First-principles data

We ran DFT-r2SCAN on a neutral Ag-on-Ga antisite in Sc2AgGa (P4/mmm) (32-atom cell) and found that its near-Fermi-level density of states (DOS, window half-width ≈ 0.4 eV) is 0.713 states/eV per atom. When IrLaSiP (P4/nmm, #129) is calculated with DFT-HSE06, the near-Fermi-level density of states (DOS, window half-width ≈ 0.4 eV) is 0.266 states/eV per atom. When N on the O site (NO) (site 2 of 3) in Ti8CO4 (P-4m2, #115) (1 in 8) is calculated with DFT-HSE06, the near-Fermi-level density of states (DOS, window half-width ≈ 0.4 eV) is 0.462 states/eV per atom. When Au on the Ir site (AuIr) in Ir2Ta2La (I4/mmm, #139) (1 in 10) is calculated with sX-LDA, the near-Fermi-level density of states (DOS, window half-width ≈ 0.4 eV) is 0.609 states/eV per atom. When Cu on the Pt site (CuPt) in AgPt2Mn (P2/m, #10) (1 in 16) is calculated with DFT-HSE06, the near-Fermi-level density of states (DOS, window half-width ≈ 0.4 eV) is 0.315 states/eV per atom, the total spin moment m_s of the cell is 0.000 μ_B and the maximum atom-resolved spin moment is 4.382 μ_B. When a neutral Pd vacancy defect (VPd) (12-fold site) in Sn2Pd6Te (P-62m, #189) (27-atom cell) is calculated with DFT-PBEsol, the near-Fermi-level density of states (DOS, window half-width ≈ 0.4 eV) is 0.372 states/eV per atom. When a neutral Au-on-Ag antisite (site 3 of 3) in AuAg5Zn6 (P-1) (24-atom cell) is calculated with DFT-HSE06 (remark: doubtful: the k-mesh, or the interpolation on it, may be too coarse), the near-Fermi-level density of states (DOS, window half-width ≈ 0.4 eV) is 0.203 states/eV per atom. We ran DFT-PBEsol on Y2Pt4CuGe3 (P-4m2) and found that its near-Fermi-level density of states (DOS, window half-width ≈ 0.4 eV) is 0.553 states/eV per atom.